First-principles data

Ca6N3HCl2 (No. 164) by r2SCAN+rVV10 → magnetization M 0.00 Bohr magnetons per atom
BaPb4Zr5O15 (No. 8) by r2SCAN → magnetization M 0.00 Bohr magnetons per atom